Simulation summary

According to WC, a Sb dopant on a Si site (SbSi) in orthorhombic SrTiSi$_{2}$O$_{7}$ (No. 63) (site fraction 1/8) (remark: doubtful: it includes the strain energy of another functional's geometry) has an energy of substitution of 6.50 eV.

According to hybrid DFT (HSE06), a Cu dopant on an Au site (CuAu) (5-fold site) in orthorhombic Sr$_{2}$Au$_{3}$AgGa$_{4}$ (No. 21) (site fraction 1/9) has an energy of substitution of 0.77 eV.

According to MS-PBEl, Mg substituting for Zn in NiZnAs (F-43m) (1 in 8) (remark: doubtful: it includes the strain energy of another functional's geometry) has an energy of substitution of -0.43 eV.

According to DFT (PBEsol), a Pb dopant on a Tl site (PbTl) in tetragonal AgCuTl$_{2}$Cl$_{6}$ (No. 139) (site fraction 1/8) (remark: doubtful) has an energy of substitution of -0.62 eV.

At the DFT (PBEsol) level, In substituting for Ag in Pd2AgSe4 (I41/amd) (1 in 4) shows an energy of substitution of -0.51 eV.

According to DFT (r2SCAN), a Cl dopant on a F site (ClF) (site 1 of 3) in triclinic Cs$_{3}$YF$_{6}$ (No. 2) (site fraction 1/18) (remark: doubtful: it includes the strain energy of another functional's geometry) has an energy of substitution of 1.83 eV.

At the hybrid DFT (HSE06) level, a Sr dopant on a Ba site (SrBa) in tetragonal BaLaTi$_{2}$O$_{6}$ (No. 123) (site fraction 1/4) shows an energy of substitution of -0.09 eV.

At the SOGGA level, a Cu dopant on a Si site (CuSi) in orthorhombic dicobalt silicide (site fraction 1/8) (remark: doubtful: it includes the strain energy of another functional's geometry) shows an energy of substitution of 3.07 eV.